DFT results

Crystal & System & Theory & Remark & Log10 of the net rate per site in s⁻¹, ignoring competing reactions (150 °C) & Log10 of the net rate per site in s⁻¹, ignoring competing reactions (250 °C) & Log10 of the net rate per site in s⁻¹, ignoring competing reactions (350 °C) \\
\hline
amorphous HfO$_{2}$ with 6.7×10¹⁴ OH/cm² & reaction O-[C3H7Cl2Si]* + Hf(NMe2)4 → O-Hf(NMe2)3* + [C3H7Cl2Si]NMe2* (Hf(NMe2)4 = tetrakis(dimethylamido)hafnium) at a full inhibitor layer of trichloro(propyl)silane (bound by Si(nPr)Cl3 + H* → SiC3H7Cl2* + HCl; 2.5 per nm²), cell footprint 1.19 nm², gas pressure set to 10 Pa & transition-state theory on optB88-vdW//r2SCAN+rVV10 & not checked against measurements; one patch of a glass that a learned potential made; other bonds change too; with estimated vibrations & -25.1 & -21.6 & -19.4 \\
W(110) (clean surface) & reaction [C2H3O2]* + HfCpCl3 → Cl* + [C2H3O2]Hf(C5H5)Cl2* (HfCpCl3 = trichloro(cyclopentadienyl)hafnium) at a full inhibitor layer of acetic acid (bound by AcOH → C2H3O2* + ½ H2; 7.4 per nm²), less one molecule per cell,, cell footprint 1.48 nm², gas pressure set to 10 Pa & transition-state theory on optB88-vdW//r2SCAN+rVV10 & not checked against measurements; a product has no bond to the surface, and might desorb; an unconfirmed saddle; the product can fall back, so it assumes a further step that takes 1 s; with estimated vibrations & -24.4 & -20.1 & -17.1 \\
hydroxylated monoclinic ZrO$_{2}$($\bar{1}$11) with 4.5 bridging OH nm⁻² & reaction O-H* + HfCl4 → O-HfCl3* + HCl at a full inhibitor layer of bis(dimethylamino)dimethylsilane (bound by SiMe2(NMe2)2 + H* → SiC4H12N* + C2H7N; 2.3 per nm²), less one molecule per cell,, cell footprint 1.33 nm², gas pressure set to 10 Pa & transition-state theory on ωB97M-V//r2SCAN+rVV10 & not checked against measurements; with estimated vibrations & -2.2 & 0.7 & 2.7 \\
amorphous SiO$_{2}$ with 4.1×10¹⁴ OH/cm² & reaction [C2H2N3]* + HfCp(NMe2)3 → NMe2* + [C2H2N3]Hf(C5H5)(NMe2)2 (HfCp(NMe2)3 = (cyclopentadienyl)tris(dimethylamido)hafnium) at a full inhibitor layer of 1,2,4-triazole (bound by triazole + OH* → C2H2N3* + H2O; 3.4 per nm²), cell footprint 1.45 nm², gas pressure set to 10 Pa & transition-state theory on ωB97M-V//r2SCAN+rVV10 & not checked against measurements; a higher saddle may lie on the way; an unconfirmed saddle; one patch of a glass that a learned potential made; the by-product is still bonded; the separated products may be too high; the slab has a lower form; with estimated vibrations & 3.5 & 2.1 & 1.2 \\